Simulation summary

## a free-standing (111) film of 5 cation layers cut from polar orthorhombic (Pca21) ZrO2, polar axis c, with 3 NH3 taken up on each face per 46 Å² cell
one-shot HSE06 on r²SCAN+rVV10 orbitals and geometries results
remark: not checked against measurements; the lowest empty level may be a vacuum state; sensitive to the arrangement of H; the k-mesh can miss a band edge
EA of the positively polarized surface: 0.66 eV
electron affinity E<sub>vac</sub> − E<sub>C</sub> on the side with negative bound polarization charge: 1.97 eV
calculated bandgap energy (counting any surface states): 3.2 eV

## free-standing (112)-oriented anatase TiO<sub>2</sub> film (I41/amd, 6 cation layers thick), 1 × (2 N replacing 3 O) per surface in a 29 Å² cell
one-shot HSE06 on r²SCAN+rVV10 orbitals and geometries results
remark: not checked against measurements; one-shot gaps come out too wide in this compound; the k-mesh can miss a band edge
χ (mean of both faces): 3.35 eV
calculated bandgap energy (counting any surface states): 4.0 eV

## free-standing Hf<sub>0.5</sub>Zr<sub>0.5</sub>O<sub>2</sub> slab (parent phase: antipolar orthorhombic Pbca, orientation: (100), cation layers: 6), Miller indices referred to a 10.0 × 5.2 × 5.1 Å cell, alternating Hf and Zr planes, 1×2 supercell, clean surfaces
one-shot HSE06 on r²SCAN+rVV10 orbitals and geometries results
remark: not checked against measurements; the k-mesh can miss a band edge
bulk-referenced electron affinity (average of the two surfaces): 2.89 eV

## T-phase (P42/nmc) HfO<sub>2</sub> (101) film with 5 layers of metal ions and vacuum on both sides, planes indexed using lattice constants 3.6, 3.6, 5.2 Å, after adsorption of 2 H<sub>2</sub>O on each face of the 45 Å² cell
r²SCAN+rVV10 results
remark: not checked against measurements; it may have no barrier to the lower form; sensitive to the arrangement of H; only metastable; the k-mesh can miss a band edge
bulk-referenced electron affinity (average of the two surfaces): 2.20 eV